First-principles data

Pt16Au2Ag9 (space group C2/m), far configuration | r2SCAN | average DOS within approximately ±0.4 eV of the Fermi level: 0.859 states/eV per atom | defect–defect interaction energy (negative if attractive): -0.012 eV